{"compound": "RuCp2 adsorbed on fluorinated rutile SnO2(110), with 4.7 terminal F and 4.7 bridging F per nm²", "system": "adsorbed as the whole molecule, 0.78 per square nanometre", "method": "r2SCAN+rVV10", "remark": "not checked against measurements; the gap nearly closes, so it's sensitive to the cell and method; depends on the slab's thickness", "adsorption energy (negative if bound) [eV]": -1.32}
{"compound": "NH₃ adsorbed on silicon (100)-(2×1) terminated with one F per dimer atom", "system": "adsorbed as the whole molecule, 0.85 per square nanometre", "method": "RPA@PBEsol//r2SCAN+rVV10", "remark": "not checked against measurements", "adsorption energy (negative if bound) [eV]": -0.45}
{"compound": "AlMe2Cl adsorbed on amorphous Si3N4 with 4.3 NH2 and 4.3 NH per nm²", "system": "coverage 0.86 per nm², intact", "method": "RPA@PBEsol//r2SCAN+rVV10", "remark": "not checked against measurements; one small patch, and a learned potential made the glass; counts from the monomer, though the vapour can be largely dimers; the surface is metastable, as it has a lower form", "adsorption energy (negative if bound) [eV]": -1.78}
{"compound": "RuO₂ adsorbed on the Ru(0001) surface", "method": "RPBE//rev-vdW-DF2", "remark": "the same calculation in rev-vdW-DF2 missed its lab check", "adsorption energy E_ads (negative = bound) [eV]": -3.54, "E_f [reference phases: Ru(s), H₂O(g), H₂(g)] [eV]": 1.74}
{"compound": "NH₂ adsorbate on Si–CH₃-functionalized α-cristobalite SiO₂(101) (Si–CH₃: 4.9 nm⁻²)", "system": "adsorbed as the whole molecule, 0.61 per square nanometre", "method": "HSE06-D3//r2SCAN+rVV10", "remark": "not checked against measurements", "adsorption energy (negative if bound) [eV]": -0.25}
{"compound": "HF adsorbed on chlorinated monoclinic HfO2(-111), with 2.3 terminal Cl and 6.9 bridging Cl per nm²", "system": "coverage 0.76 per nm², intact", "method": "HSE06-D3//r2SCAN+rVV10", "remark": "not checked against measurements; at best metastable, as a reacted form is lower in r2SCAN+rVV10", "adsorption energy (negative if bound) [eV]": -0.33}
{"compound": "Rh(EtCp)(chd) adsorbed on Rh(111) precovered with 10.2 H per nm²", "system": "1.57 nm² cell, chd: 1,3-cyclohexadiene", "method": "RPBE//rev-vdW-DF2", "remark": "the same calculation in rev-vdW-DF2 missed its lab check on clean surfaces", "adsorption energy E_ads (negative = bound) [eV]": 0.48, "change in E_ads with respect to the pristine surface (positive = less strongly bound) [eV]": -0.07}
{"compound": "CH₄ on the mixed aluminum/cobalt-terminated CoAl (110) surface", "method": "rev-vdW-DF2", "remark": "this method missed its lab check", "adsorption energy E_ads (negative = bound) [eV]": -0.12}
{"compound": "NiCp2 adsorbed on bare α-Al2O3(0001)", "system": "adsorbed as the whole molecule, 0.73 per square nanometre", "method": "HSE06-D3//r2SCAN+rVV10", "remark": "not checked against measurements; partly dissociated, with a bond stretched by over 18%", "adsorption energy (negative if bound) [eV]": -2.56}
{"compound": "Ge(100)-(2×1) with one OH and one H on each dimer (OH all on the same side of the row) and adsorbed NH₃", "system": "adsorbed as the whole molecule, 0.78 per square nanometre", "method": "r2SCAN+rVV10", "remark": "not checked against measurements", "adsorption energy (negative if bound) [eV]": -0.68}
{"compound": "MoO2Cl2 adsorbed on Mo(321) precovered with 10.8 H per nm²", "system": "1.11 nm² cell", "method": "RPBE//rev-vdW-DF2", "remark": "the same calculation in rev-vdW-DF2 missed its lab check on clean surfaces; a pose with a barely broken bond is lower; an adsorbed state may be short-lived; it may split as it lands", "adsorption energy E_ads (negative = bound) [eV]": -2.11, "change in E_ads with respect to the pristine surface (positive = less strongly bound) [eV]": 2.04}
{"compound": "acetic acid adsorbed on bare anatase TiO2(101)", "system": "adsorbed as the whole molecule, 0.86 per square nanometre", "method": "RPA+rSE@PBEsol//r2SCAN+rVV10", "remark": "this method missed its lab check", "adsorption energy (negative if bound) [eV]": -1.49}